rev-vdW-DF2 run on NbMnBr₆ (P-31m) finished: lattice constant a = 6.574 Å, lattice constant c = 6.106 Å, density = 4.558 g/cm³, mean distance to the nearest neighbour = 2.586 Å
r²SCAN run on AlGaMg₃O₆ (R3m), [0001] axis strained uniaxially by +1% finished: mean electron effective mass = 0.37 m_e
HSE06@PBE run on MoSeTe, ultrathin sheet finished: calculated band gap = 1.80 eV
GGA-PBE run on GeAsSe, sheet, +1% uniaxial strain in its plane, at right angles to a shortest lattice vector finished: ionization energy = 5.66 eV
PET-MAD-S 1.6 (machine-learned potential) run on Mg₃Pb₃S₂Se₄ (P4mm) finished: lowest optical phonon at the zone centre (negative if imaginary) = -126.4 cm⁻¹
vdW-DF-C09 run on ordered Hf₀.₅Ti₀.₅Ge (Cmmm), [010] axis strained uniaxially by -1.5% finished: density of states within about 0.2 eV of the Fermi level = 0.465 states/eV per atom, energy relative to the unstrained cell = 1.442 meV/atom, uniaxial stress, positive in tension = -1.658 GPa
LDA run on germanium monoselenide, ultrathin sheet finished: mean electron effective mass = 0.09 m_e
PET-MAD-S 1.6+D3(BJ) (machine-learned potential) run on Sc₂AlN₃ (P-3m1) finished: shear modulus (Hill average) = 171.2 GPa, Young's modulus (Hill average) = 408.5 GPa, elastic constant C11 = 458.1 GPa, elastic constant C12 = 114.2 GPa, elastic constant C13 = 88.26 GPa, elastic constant C33 = 496.3 GPa
LDA run on Al2InGaO6 (P-3m1), +1.5% uniaxial strain along [0001] finished: lattice constant a = 3.127 Å, lattice constant c = 11.91 Å, density = 5.507 g/cm³, mean distance to the nearest neighbour = 1.908 Å, shortest distance from Ga to its first shell of neighbours = 2.048 Å, longest distance from Ga to its first shell of neighbours = 2.048 Å
LDA run on sodium bismuthate(V) (R3c) finished: calculated band gap = 0.64 eV; vs experimental value: NaBiO3 (R-3): band gap = 2.53 eV
LDA run on NiPtGeSi (P2₁), [100] axis strained uniaxially by -1.5% finished: volume = 13.6 Å³/atom
GGA-PBEsol run on MoW₂Ta (P2/m) finished: formation energy = -0.08 eV/atom